Calculated properties

sodium silver aluminum oxide Na$_3$AgAl$_4$O$_8$ (No. 81) / r²SCAN / E$_{ST}$ (hole): 0.88 eV / self-trapped hole level depth: 1.99 eV
Sr2TiGeO6 (Fm-3m) / r²SCAN / E$_{ST}$ (hole): 0.20 eV / self-trapped hole level depth: 1.21 eV
Mg3NF3 (Pm-3m) / r2SCAN+rVV10 / E$_{ST}$ (hole): 1.03 eV / self-trapped hole level depth: 2.55 eV
Be$_2$Si$_3$CN$_4$ (No. 115) / r²SCAN (remark: no self-trapped carrier was found) / E$_{ST}$ (hole): 0.00 eV